Simulation summary

Ti3Cu3O (Fd-3m), S substituting for O, 1 in 4 | SevenNet-0 (machine-learned potential) | energy of substitution: 2.47 eV
ordered In0.25Ga0.75Se, germanium dopant on a gallium site (Ge(Ga)) (site 3 of 3) in a sheet, 1 out of 12 | PBEsol+D3(BJ) (remark: doubtful: it includes the strain energy of another functional's geometry) | energy of substitution: 1.53 eV
β-GaSe (P63/mmc), Ge substituting for Se, 1 in 16 | rVV10 | energy of substitution: 2.27 eV
tetragonal Ba3Mg4Zn4 (No. 121), strontium dopant on a barium site (Sr(Ba)), 1 out of 9 | r2SCAN meta-GGA | energy of substitution: 0.04 eV